Simulation summary

RuInS4 (space group P2_1/c) / HSE06 / calculated band gap: 0.00 eV